Computed values

r²SCAN gives Cu5Au4Al (P-1) an electric field gradient V_zz at Al of 1.30 ×10²¹ V/m², an Al quadrupolar asymmetry parameter η_Q of 0.61, a magnitude of the Al quadrupole coupling constant of 4.61 MHz and a frequency of the uppermost Al NQR line of 1.30 MHz.
r²SCAN gives Hf2Al6Si (C2/m) an electric field gradient V_zz at Hf of -7.12 ×10²¹ V/m², a Hf quadrupolar asymmetry parameter η_Q of 0.89, a magnitude of the Hf quadrupole coupling constant of 580 MHz, a frequency of the uppermost Hf NQR line of 114 MHz, an electric field gradient V_zz at Si of 7.93 ×10²¹ V/m² and a Si quadrupolar asymmetry parameter η_Q of 0.21.
r2SCAN+rVV10 gives Cs3K2AuBi2 (R-3m) an electric field gradient V_zz at K of 1.28 ×10²¹ V/m², a K quadrupolar asymmetry parameter η_Q of 0.00, a magnitude of the K quadrupole coupling constant of 1.87 MHz, a frequency of the uppermost K NQR line of 0.934 MHz, an electric field gradient V_zz at Bi of 35.7 ×10²¹ V/m² and a Bi quadrupolar asymmetry parameter η_Q of 0.00.
r2SCAN+rVV10 predicts that K2LaSbTe4 (P2/m) has an electric field gradient V_zz at La of 3.11 ×10²¹ V/m², a La quadrupolar asymmetry parameter η_Q of 0.60, a magnitude of the La quadrupole coupling constant of 15.5 MHz, a frequency of the uppermost La NQR line of 3.20 MHz, an electric field gradient V_zz at Sb of 2.56 ×10²¹ V/m² and a Sb quadrupolar asymmetry parameter η_Q of 0.98.